First-principles data

Mo<sub>2</sub>SeTe<sub>3</sub> [#6], freestanding sheet, 1-layer-thick film | SG4 | electronic DOS in a window of about ±0.2 eV centered on the Fermi energy: 0.259 states/eV per atom
PdSr<sub>2</sub>Ba<sub>3</sub> [#71] | OFR2 | electronic DOS in a window of about ±0.2 eV centered on the Fermi energy: 1.028 states/eV per atom